XeF₂ on the bare NiAl(110) surface, coverage 1.08 per nm², reacted: split into Xe (unbound) and 2 × F (on Al), 2 Xe-F bonds opened
functional: vdW-DF2
remark: the same calculation in r2SCAN+rVV10 missed its lab check
energy of reactive adsorption from the gas phase, negative for exothermic adsorption: -6.33 eV

AlMe3 adsorbed on hydroxylated bixbyite In2O3(111), with 3.4 bridging OH per nm², coverage 0.56 per nm², reacted: split into AlC2H6 (on O) and CH3 (on O), 1 Al-C bond opened
functional: rev-vdW-DF2//r²SCAN+rVV10
remark: not checked against measurements; electrons probably enter the slab's conduction band, so it's sensitive to the cell and method; counts from the monomer, though the vapour can be largely dimers; other products may be lower
energy of reactive adsorption from the gas phase, negative for exothermic adsorption: -2.85 eV

hydroxylated monoclinic HfO₂(1̄11) (2.3 terminal OH and 2.3 bridging OH per nm²) with adsorbed HfCl₄, coverage 0.76 per nm², reacted: split into HfCl3 (on Hf and O) and Cl (on Hf), 1 Hf-Cl bond opened
functional: HSE06-D3//r²SCAN+rVV10
remark: not checked against measurements; other products may be lower
energy of reactive adsorption from the gas phase, negative for exothermic adsorption: -3.46 eV

AlMe2Cl adsorbed on GaN(10-10), with one F on each top Ga and one H on each top N, coverage 1.01 per nm², reacted: split into AlCH3FCl (with F from the surface, on F) and CH3 (on Ga), 1 Al-C bond opened
functional: rev-vdW-DF2//r²SCAN+rVV10
remark: not checked against measurements; counts from the monomer, though the vapour can be largely dimers; other products may be lower
energy of reactive adsorption from the gas phase, negative for exothermic adsorption: -2.35 eV

GaBr₃ on the bare copper (111) surface, coverage 1.14 per nm², reacted: split into GaBr (on Cu) and 2 × Br (on Cu), 2 Br-Ga bonds opened
functional: vdW-DF2
remark: the same calculation in r2SCAN+rVV10 missed its lab check; counts from the monomer, though the vapour can be largely dimers; other products may be lower
energy of reactive adsorption from the gas phase, negative for exothermic adsorption: -1.62 eV

SiH₄ on the bare ruthenium (0001) surface, coverage 0.99 per nm², reacted: split into SiH (on Ru) and 3 × H (on Ru), 3 Si-H bonds opened
functional: r²SCAN+rVV10
remark: this method missed its lab check
energy of reactive adsorption from the gas phase, negative for exothermic adsorption: -3.78 eV

adsorbed C₂H₄ on a dried amorphous SiO₂ surface having strained, exposed Si atoms and 1.4 free OH groups per nm², coverage 0.69 per nm², reacted: 1 of its C on 1 Si, 1 of its C on 1 O, inserted into a surface bond, and in the surface 1 Si-O bond opened
functional: r²SCAN+rVV10
remark: this method missed its lab check; one small patch, and a learned potential made the glass; the surface is metastable, as it has a lower form; other products may be lower
energy of reactive adsorption from the gas phase, negative for exothermic adsorption: -1.69 eV

SiMeCl3 adsorbed on amorphous Al2O3 with 7.2 OH per nm², coverage 0.90 per nm², reacted: split into SiCH3Cl2 (on O) and Cl (unbound), 1 Si-Cl bond opened
functional: ωB97M-V//r²SCAN+rVV10
remark: not checked against measurements; one small patch, and a learned potential made the glass; the surface is metastable, as it has a lower form; other products may be lower
energy of reactive adsorption from the gas phase, negative for exothermic adsorption: -1.94 eV

GaCl₃ on unpassivated CoSi₂(111), Si-Co-Si trilayer-terminated, coverage 0.91 per nm², reacted: split into GaCl2 (on Co and Si) and Cl (on Co and Si), 1 Ga-Cl bond opened
functional: rev-vdW-DF2
remark: not checked against measurements; counts from the monomer, though the vapour can be largely dimers; other products may be lower
energy of reactive adsorption from the gas phase, negative for exothermic adsorption: -2.16 eV

GeH₄ on the bare tungsten (110) surface, coverage 0.88 per nm², reacted: split into GeH (on W) and 3 × H (on W), 3 Ge-H bonds opened
functional: RPBE
remark: the same calculation in r2SCAN+rVV10 missed its lab check
energy of reactive adsorption from the gas phase, negative for exothermic adsorption: -3.67 eV

MgCp2 adsorbed on bare Co(0001), coverage 1.19 per nm², reacted: split into MgC5H5 (on Co) and C5H5 (on Co), 5 Mg-C bonds opened
functional: vdW-DF2
remark: the same calculation in r2SCAN+rVV10 missed its lab check; other products may be lower
energy of reactive adsorption from the gas phase, negative for exothermic adsorption: -1.18 eV

Cl₂ adsorbed on the clean, buckled-dimer Si(100)-p(2×2) surface, coverage 0.85 per nm², reacted: split into 2 × Cl (on Si), 1 Cl-Cl bond opened
functional: rev-vdW-DF2//r²SCAN+rVV10
remark: the same calculation in r2SCAN+rVV10 missed its lab check
energy of reactive adsorption from the gas phase, negative for exothermic adsorption: -5.21 eV